Computed values

transition state of the gas-phase silylation Pt(acac)2 + SiHCl3 → Pt(SiCl3)(acac) + Hacac, singlet path, step 2 of 2; Hacac: acetylacetone (enol), acac: acetylacetonate | ωB97X-D3(BJ) | distance between the Pt and O atoms whose bond is broken in the reaction 1.97 Å | Pt-O Mayer bond order (bond broken by the reaction) 0.71 | distance between the H and Si atoms whose bond is broken in the reaction 2.05 Å | H-Si Mayer bond order (bond broken by the reaction) 0.22 | Pt–Si distance (bond formed in the reaction) 2.25 Å | bond order (Mayer) of the Pt–Si bond formed on going from reactants to products 0.99